DFT results

1. CdSbP [C2], C on P's site, in the growth that favours it most: r2SCAN+rVV10 with HSE06 band edges formation energy with Fermi level at valence band top (charge 0) 3.14 eV, formation energy with Fermi level at valence band top (charge -1) 3.15 eV
2. Pt7Cu [Fm-3m], (111) surface, ending in 4 Pt over Pt3Cu: r²SCAN work function 5.70 eV
3. Bi2O3 [P2_1/c], H in an interstitial position: r2SCAN with HSE06 band edges transition level above valence band (+1/-1) 2.46 eV, transition level below conduction band (+1/-1) 0.88 eV
4. Ca4H12Rh3 [Im-3m], (110) surface, outermost layer 2 H, subsurface Ca2Rh2H2 and, on the other side, outermost layer 2 H, subsurface Ca2RhH2: r²SCAN mean surface energy 0.89 J/m², mean tensile surface stress averaged over directions 1.5 N/m
5. In2STe2 [Imm2], (010) surface, outermost layer InTe, subsurface S: r2SCAN+rVV10 tensile surface stress averaged over directions 0.4 N/m
6. NaPr(SeO4)2 [P-1], Na on Pr's site: r2SCAN with HSE06 band edges (remark: further charges may be stable) zero phonon line (electron capture at charge -1) 3.50 eV, relaxation energy (electron capture at charge -1) 1.32 eV, mean phonon energy (electron capture at charge -1) 69 meV, lower bound on the Huang Rhys factor (electron capture at charge -1) 19.1, classical barrier to nonradiative capture (electron capture at charge -1) 0.90 eV, emission peak if radiative (electron capture at charge -1) 2.18 eV
7. CuOZr6 [P-1], (1-12) surface, outermost layer Zr, subsurface Zr4CuO: r²SCAN surface energy 1.61 J/m²
8. Pt2Sn3 [P6_3/mmc], (10-10) surface, outermost layer a half-occupied layer of Sn, subsurface PtSn: r²SCAN work function 4.53 eV
9. zincblende GaSb, Fe in an interstitial position, growth conditions giving the lowest defect formation energy: r2SCAN+rVV10 with HSE06 band edges (remark: further charges may be stable) formation energy with Fermi level in mid gap 2.34 eV
10. zincblende TeZn [F-43m], Mo_i migration, net charge 0: HSE (remark: The search reached its limit of time before it had tried every likely hop, so a lower path is likelier than usual; At the highest saddle the closed shell isn't the lowest electronic state; If the spin changes on the way, to 4 unpaired electrons, the barrier in r2SCAN could be as low as 0.58 eV; If the spin changes on the way, to 4 unpaired electrons, the barrier in HSE06 could be as low as 0.59 eV; If the spin changes on the way, to 2 unpaired electrons, the barrier in r2SCAN in the smaller cell could be as low as 1.16 eV) migration barrier (in all three dimensions) 2.03 eV
11. Mn2O8Sr3 [R-3m], (01-15) surface, outermost layer O, subsurface 2 O: r2SCAN+U moment within spheres of topmost atoms (Mn) 1.53 μB
12. Ag2Cr2NiS6 [C2/m], (100) surface, outermost layer S, subsurface 2 S, from the bulk band edges: r²SCAN ionization potential 6.09 eV
13. PScTe [Pmmn]: r2SCAN+rVV10 nearest neighbours (P–P) 2.57 Å, nearest neighbours (Sc–P) 2.72 Å, nearest neighbours (Sc–Te) 2.95 Å
14. Li3O6SbZn2 [C2/m], Si-on-Sb substitution: r2SCAN with HSE06 band edges (remark: further charges may be stable) unpaired electrons (charge 0) 1, unpaired electrons (charge -1) 0.00
15. double perovskite La2MgO6Pt, F-on-O substitution, Wyckoff 4e, fractional coordinates (0.34, 0.21, 0.04), defect formation energy minimized over allowed chemical potentials: r2SCAN with HSE06 band edges formation energy with Fermi level at valence band top (charge +1) -0.29 eV, formation energy with Fermi level at valence band top (charge 0) 1.79 eV, formation energy with Fermi level at valence band top (charge -1) 4.44 eV
16. FeOSSn [P4/nmm], (001) surface, outermost layer Fe, subsurface 2 O and, on the other side, outermost layer Sn, subsurface S: r²SCAN mean surface energy 0.20 J/m², mean tensile surface stress averaged over directions 0.5 N/m
17. Ca2MnNbO6 [P2_1/c], (001) surface, outermost layer Ca2O2, subsurface 2 O: r²SCAN work function 2.25 eV
18. MgS [F-43m], interstitial S: r2SCAN with HSE06 band edges zero phonon line (hole capture at charge -2) 3.46 eV, relaxation energy (hole capture at charge -2) 0.82 eV, mean phonon energy (hole capture at charge -2) 34 meV, lower bound on the Huang Rhys factor (hole capture at charge -2) 24.4, classical barrier to nonradiative capture (hole capture at charge -2) 2.12 eV, emission peak if radiative (hole capture at charge -2) 2.64 eV
19. tungstenite (S2W) [P6_3/mmc], defect pair of H in an interstitial position and H in an interstitial position: r²SCAN binding energy (positive if they attract) (H_i(0) + H_i(0) → H_i–H_i(0)) 2.69 eV
20. ordered Sc2Se0.5S2.5 [C2/m], Cl-on-S substitution, Wyck. 4i, x/a = 0.34, y/b = 0, z/c = 0.67: HSE transition level above valence band (+1/0) 0.97 eV, transition level below conduction band (+1/0) 0.02 eV
21. B2C2Mg [Cmce], neutral B vacancy defect, lattice site 8e, (x, y, z) = (0.25, 0.09, 0.25), at the B-rich chemical potential: r²SCAN unrelaxed formation energy 5.97 eV, change of net moment 1 μB
22. CrF6W [R-3], (01-12) surface, outermost layer F, subsurface 2 F, from the bulk band edges: HSE ionization potential 5.83 eV
23. BaS3V [Cmc2_1], (010) surface, outermost layer S, subsurface Ba, from the bulk band edges: HSE ionization potential 4.87 eV
24. Ca2LaNbO6 [R3], Mg-on-La substitution: r2SCAN with HSE06 band edges (remark: further charges may be stable) unpaired electrons (charge 0) 1, unpaired electrons (charge -1) 0.00
25. LiNb0.125Ta0.875O3 [R3c], random alloy: r²SCAN formation energy -2.93 eV per atom
26. CdCu2S3SeSi [Cm], S-on-Se antisite defect, growth conditions giving the lowest defect formation energy: r2SCAN with HSE06 band edges formation energy with Fermi level in mid gap -0.08 eV
27. B3Ca5FO9 [Cm], Ca vacancy defect, Wyckoff position 4b at (0.11, 0.38, 0.29): HSE transition level above valence band (+2/+1) 0.07 eV, transition level below conduction band (+2/+1) 5.97 eV, transition level above valence band (+1/-2) 1.19 eV, transition level below conduction band (+1/-2) 4.85 eV
28. CdI2-type HfS2, P-on-S substitution: HSE emission width at 300 K (electron capture at charge 0) 0.39 eV
29. RuP3 [P-1], O on P's site, site 2i at 0.18 0.05 0.94: r2SCAN with HSE06 band edges (remark: further charges may be stable) transition level above valence band (+1/0) 1.28 eV, transition level below conduction band (+1/0) 0.64 eV
30. alpha-quartz SiO2 [P3221], C on Si's site next to interstitial Na: PBE0 (remark: the host may rearrange around C_Si–Na_i(-1); C_Si–Na_i can rearrange into a lower defect; the host may rearrange around Na_i(-1)) binding energy (positive if they attract) (C_Si(0) + Na_i(-1) → C_Si–Na_i(-1)) 1.96 eV
31. PtSiTi [Pnma], (001) surface, outermost layer Pt, subsurface Si: r²SCAN tensile surface stress averaged over directions 2.6 N/m
32. SrY2O4 [Fd-3m], Sr vacancy: r2SCAN with HSE06 band edges transition level above valence band (+4/+3) 0.37 eV, transition level below conduction band (+4/+3) 4.91 eV, transition level above valence band (-1/-2) 1.80 eV, transition level below conduction band (-1/-2) 3.48 eV